First-principles data

At the r2SCAN+rVV10 on rev-vdW-DF2 geometries level, an ordered monolayer of the alkene C12H7F17 (Si-H* + R-CH=CH2 → Si-CH2CH2R*, R = 1H,1H,2H,2H-perfluorodecyl) on H–Si(100)-2×1 (two H per dimer, one on each Si) (surface density 2.26 molecules per nm², 2 in each cell) (remark: this kind of calculation missed its lab check; such changes were mostly too negative) shows a work function change upon coating (vacuum level shift, no band bending) of -0.06 eV.

According to rev-vdW-DF2, an ordered monolayer of the phosphonic acid C12H11O3P (R-PO(OH)2 → RPO3H* + ½ H2, R = biphenyl-4-yl) on pristine (110) facet of Mo (surface density 4.09 molecules per nm², 2 in each cell) (remark: this kind of calculation missed its lab check; such changes were mostly too negative) has an overlayer-induced change in work function ΔW of -2.45 eV.

According to BEEF-vdW on rev-vdW-DF2 geometries, an ordered monolayer of the thiol C10H5F17S (R-SH → RS* + H*, R = 1H,1H,2H,2H-perfluorodecyl, H* on a surface anion) on bare monoclinic HfO2(-111) (3.44 molecules per nm², 3 per cell) (remark: this kind of calculation missed its lab check; such changes were mostly too negative; protons moved, so the layer isn't quite the equation's product) has a work function change upon coating (vacuum level shift, no band bending) of 0.15 eV.

According to optB88-vdW on rev-vdW-DF2 geometries, an ordered monolayer of the thiol C7H8S (R-SH → RS* + ½ H2, R = benzyl) on pristine (111) facet of Au (surface density 3.43 molecules per nm², 1 in each cell) (remark: this kind of calculation missed its lab check; without the metal adatoms that real thiolates bind; such changes were mostly too negative; noisy by about 0.05 eV; without the herringbone reconstruction) has an overlayer-induced change in work function ΔW of -1.25 eV.